Calculated properties

In2S5 [Cc] by r2SCAN+rVV10 => bulk over shear modulus 2.21, longitudinal sound speed 3.54 km/s, transverse sound speed 1.88 km/s, mean sound speed 2.10 km/s, Debye temperature 218 K, minimum lattice thermal conductivity 0.49 W/(m K)